Simulation summary

At the optB88-vdW level, YPt2Pb (P6_3/mmc) shows a density of electronic states g(E) within roughly 0.4 eV on either side of the Fermi level of 0.496 states/eV per atom.
At the GGA-PBEsol level, OsRuN4 (P2/m) (1/1 superlattice) shows a density of electronic states g(E) within roughly 0.4 eV on either side of the Fermi level of 0.426 states/eV per atom, a G_Hill of 213.7 GPa, an E_Hill of 536.4 GPa, a maximum zone-centre phonon frequency ω_max of the modelled cell of 943.3 cm⁻¹, a Poisson's ratio (Hill) of 0.255 and a v_L (polycrystal) of 7.740 km/s.
According to HSE, Rb2ZrBr6 (Fm-3m) (remark: doubtful) has a m_h* (harmonic average over directions) of 1.321 m_0.
According to LAK, HgIn2S4 (I-4) (remark: doubtful: it includes the strain energy of another functional's geometry) has an E_form of -0.64 eV/atom.